DFT results

formula, space group, method, volume [Å³ per atom]
Ca2Zn2SO3, Pmm2, WC, 13.7